DFT results

ZrSn3S6Se2 (P3m1), arsenic incorporated on the sulfur sublattice (site 4 of 6), 1/18 substitution
functional: r2SCAN+D3(BJ)
computed widest gap near the Fermi level: 0.336 eV
computed gap between filled and empty levels: 0.336 eV

Y2Cr2C3 (C2/m), nitrogen incorporated on the carbon sublattice (3-fold site), 1/12 substitution
functional: OFR2
remark: doubtful: it includes the strain energy of another functional's geometry
substitution energy: -1.61 eV

Pd7InSb2As2 (C2/m), neutral interstitial antimony, 48-atom simulation cell
functional: r2SCAN
density of states within about 0.4 eV of the Fermi level: 0.332 states/eV per atom

ilmenite-type zinc metatitanate, arsenic incorporated on the titanium sublattice, 1/8 substitution
functional: r2SCAN+D3(BJ)-ATM
substitution energy: 7.48 eV

PdZn7 (Fm-3m), neutral palladium on the zinc site (next to 2 Pd and 10 Zn), 32-atom simulation cell
functional: r2SCAN+rVV10
density of states within about 0.4 eV of the Fermi level: 0.214 states/eV per atom

Au7Ag6 (R-3m), lead incorporated on the silver sublattice (16-fold site), 1/24 substitution
functional: PET-MAD-S 1.6 (machine-learned potential)
substitution energy: -0.13 eV

Co8N (Fm-3m)
functional: PBEsol
net magnetic moment: 1.22 μB per atom

Rb2LiCrBr6 (P-3m1), (10-10) surface, slab thickness = 18.9 Å
functional: HISS
largest spin moment on one atom: 3.051 μB

Cs2SiH6 (P-3m1), (11-20) surface, slab thickness = 11.5 Å
functional: SCAN
computed smallest direct gap: 2.419 eV

RuIr2Co (Cm)
functional: HSE06
net magnetic moment: 0.80 μB per atom

Ga4AlP4Sb (Cm), (010) surface, slab thickness = 3.9 Å
functional: HISS+SOC
electron affinity: 3.44 eV

Mn3PtNi4 (C2/m)
functional: HSE06
density of states within about 0.4 eV of the Fermi level: 0.320 states/eV per atom
spin polarisation near the Fermi level: -38.29 %
largest spin moment on one atom: 3.982 μB

La2NiGaSi2 (Imm2)
functional: r2SCAN
formation energy: -0.79 eV per atom

Ti4VGa5 (P4/mmm), (110) surface, slab thickness = 7.7 Å
functional: PBEsol
density of states within about 0.2 eV of the Fermi level: 0.946 states/eV per atom

A15 Nb3Ge (Pm-3n), Pb substituting for Ge, 1 in 8
functional: AM05
remark: doubtful: it includes the strain energy of another functional's geometry
substitution energy: 1.70 eV

ScAu2Al (Fm-3m), (110) surface, 6.9 Å film
functional: r2SCAN
surface energy: 1.18 J/m²

Sr2CuNi3Sb4 (P-4m2), neutral carbon in an interstitial position, pure-element reservoirs, 30-atom supercell
functional: MS-B86bl
remark: doubtful: it includes the strain energy of another functional's geometry
formation energy: 2.80 eV

Ti2NbMoSe8 (Cm), neutral selenium-site vacancy (site 7 of 8), 24-atom simulation cell
functional: r2SCAN+rVV10
remark: doubtful: the cells may be in different spin or electronic states, so their differences needn't come from the stated change
density of states within about 0.4 eV of the Fermi level: 0.458 states/eV per atom
largest spin moment on one atom: 0.449 μB

BiScTe3 (R3m), freestanding sheet, number of layers: 2
functional: r2SCAN
remark: doubtful
electron affinity: 5.21 eV

Al2NP (Pmn21), neutral H interstitial, 32-atom cell, from the pure elements
functional: PBEsol
formation energy: 0.30 eV

InBiO2 (R-3m), (10-10) surface, 8.7 Å film
functional: r2SCAN+D3(BJ)-ATM
work function: 3.73 eV

SrAuSbTe3 (P21/m), (010) surface, slab thickness = 11.0 Å
functional: PBEsol
electron affinity: 3.84 eV

NbW2S3Te3 (Cm)
functional: vdW-DF
remark: doubtful: it includes the strain energy of another functional's geometry
formation energy: -0.56 eV per atom

Co (cobalt) (P6/mmm), (0001) surface, slab thickness = 5.6 Å
functional: HISS
remark: doubtful: the cells may be in different spin or electronic states, so their differences needn't come from the stated change
net magnetic moment: 1.86 μB per atom

ZrBr2I2 (P-1), vanadium incorporated on the zirconium sublattice, 1/6 substitution
functional: LDA
remark: doubtful
computed widest gap near the Fermi level: 0.605 eV

Sc3Pd2Al3Ga (P-6)
functional: MS-PBEl
remark: doubtful: it includes the strain energy of another functional's geometry
formation energy: -0.85 eV per atom

Sr2IrGa2 (C2/m), neutral strontium-site vacancy (next to 5 Ga and 3 Ir), 30-atom simulation cell
functional: mBEEF
density of states within about 0.4 eV of the Fermi level: 0.652 states/eV per atom

Be2SnGeP4 (I-4), (100) surface, 5.3 Å film
functional: HSE06
remark: doubtful: it includes the strain energy of another functional's geometry
surface energy: 0.95 J/m²

In3GaP2As2 (P-4m2)
functional: HSE06
computed widest gap near the Fermi level: 0.985 eV
computed gap between filled and empty levels: 0.985 eV

Pd5Au (C2/m), (010) surface, slab thickness = 8.3 Å
functional: r2SCAN
mean distance to the nearest neighbour: 2.712 Å
distance between the film's outermost nuclei: 6.803 Å
shortest distance between two atoms: 2.706 Å

Sc6S5 (C2/m)
functional: r2SCAN+SOC
computed band gap: 0.00 eV

Al6C3N2 (R-3m), tungsten incorporated on the aluminum sublattice (next to 1 N), 1/24 substitution
functional: HSE06
computed gap between filled and empty levels: 0.000 eV